First-principles data

Ba3Cu2PuO9 (C2/m)
functional: r²SCAN
hole effective mass along [100]: 0.80 m₀
hole effective mass along [010]: 3.2 m₀
effective mass of holes along c*: 21 m₀

YAgAuZn (F-43m)
functional: r²SCAN
average Bader charge of Y: 1.71 e
average Bader charge of Ag: -0.32 e
average Bader charge of Au: -1.13 e
average Bader charge of Zn: -0.27 e

L21 YbPd2Sn
functional: r²SCAN
reflectivity at 450 nm: 34 %
reflectivity at 550 nm: 60 %
reflectivity at 633 nm: 65 %
reflectivity at 650 nm: 65 %

HfAgIn2 (P4/mmm)
functional: r²SCAN
EFG Vzz (In): -2.55 ×10²¹ V/m²
electric field gradient asymmetry η at the indium nucleus: 0.00
magnitude of e²qQ/h at the In site: 47.6 MHz
highest nuclear quadrupole resonance frequency of indium: 7.93 MHz